According to DFT (LDA), trigonal Al4 N3 P1 in P3m1 has a volume of 12 Å³/atom.